First-principles data

MACE-MPA-0 (machine-learned potential) run on InSb2Se4 (C2/m), C2/m order with 47% unlike pairs (remark: doubtful: it includes the strain energy of another functional's geometry) finished: formation energy = -0.30 eV atom⁻¹
rev-vdW-DF2 run on trigonal PdWS₂Se₂ (P3̄m1) finished: mean atomic volume = 19.4 A^3/atom